{"formula": "T-phase (P42/nmc) HfO2 (101) film with 5 layers of metal ions and vacuum on both sides", "case": "indexed on a 3.6 × 3.6 × 5.2 Å cell, 1×2 cell, bare", "xc": "LDA on r2SCAN+rVV10 geometries", "remark": "not checked against measurements", "energy of the crystal that it was cut from relative to the bulk monoclinic (P21/c) phase [meV per cation]": 114.6}